DFT results

formula  space group  system  method  mean outward shift of the defect site's first shell of neighbours [Å]  largest shift of a host atom [Å]
ordered YPt2In0.5Ga1.5  P-4m2  neutral V_Ga center (5-fold site), 30-atom host supercell  r²SCAN  -0.438  1.611
K3Ir2O6  R-3  neutral V_Ir center (site 2 of 3), 44-atom host supercell  r²SCAN  0.335  0.361